Computed values

1. silver gallium telluride (Ag$_{2}$GaTe$_{3}$) in Imm2: r²SCAN bulk elastic modulus 45 GPa